DFT results

1. hydroxylated α-Al2O3(0001) (15.3 bridging OH nm⁻²), reaction O-Si(OEt)3* + H2O → O-Si(OH)(OEt)2* + EtOH (co-reactant's ligand exchange; following O-H* + Si(OEt)4 → O-Si(OEt)3* + EtOH; the grafted Si is bonded to one O of the surface), simulation cell of area 1.37 nm²: r2SCAN+rVV10 length of the newly formed Si–O bond in the product 1.62 Å, length of the newly formed H–O bond in the product 0.98 Å